First-principles data

gaseous ZnEt2(AsH3), name: (arsine)diethylzinc by ωB97M-V without VV10//ωB97X-D3(BJ) -> μ 1.32 D
rearranged F-bearing amorphous Al2O3 surface in which 3.6 O atoms per nm² have each been replaced by 2 F, reaction O(surface) + F2(g) → 2 F(surface) + 1/2 O2(g), lateral cell area of 1.11 nm² by rev-vdW-DF2//r2SCAN+rVV10 (remark: not checked against measurements; a rebuilt layer, which a real surface needn't reach; one patch of a glass that a learned potential made) -> mean reaction energy between zero coverage and this coverage -4.39 eV